DFT results

Formula & Case & Functional & Result \\
\hline
encounter complex of RuF5 and HN(CH3)2 in the gas-phase protolysis yielding Ru(N(CH3)2)F4 and HF & quartet & ωB97X-D3(BJ) & H-F distance (bond that the reaction forms) 2.45 Å; H-F Mayer bond order (bond that the reaction forms) 0.00 \\
gas-phase TS for protolytic formation of InH2F from InHF2 and H2 with release of HF & singlet path & ωB97X-D3(BJ) & H-F distance (forming bond) 1.21 Å; H-F Mayer bond order (forming bond) 0.37 \\
gas-phase TS for protolytic formation of NbF3I2 from NbF4I and HI with release of HF & singlet path & ωB97X-D3(BJ) & H-F distance (forming bond) 1.25 Å; H-F Mayer bond order (forming bond) 0.33 \\
the reactant complex of the gas-phase protolysis GaF3 + CH3CH(CH3)OH → Ga(CH3CH(CH3)O)F2 + HF & singlet & ωB97X-D3(BJ) & H-F distance (bond that the reaction forms) 2.60 Å; H-F Mayer bond order (bond that the reaction forms) 0.00 \\